Computed values

ordered Ge0.25Si0.75 [P-4m2], Cd_{Si} defect, an ordered alloy, on the 2g site with 2 Si + 2 Ge neighbours at a mean 2.38 Å | DFT-HSE06 | nearest-neighbour Cd–Si distance, charge state 0: 2.48 Å | displacement of Cd from the lattice site in charge state 0: 0.12 Å | nearest-neighbour Cd–Si distance, charge state -1: 2.48 Å | displacement of Cd from the lattice site in charge state -1: 0.09 Å | nearest-neighbour Cd–Si distance, charge state -2: 2.48 Å | displacement of Cd from the lattice site in charge state -2: 0.06 Å
4H-carborundum, Cd_{C} defect, on the 2b site with 4 Si neighbours at a mean 1.88 Å | DD-RSH-CAM | nearest-neighbour Cd–Si distance, charge state -2: 2.24 Å | displacement of Cd from the lattice site in charge state -2: 0.02 Å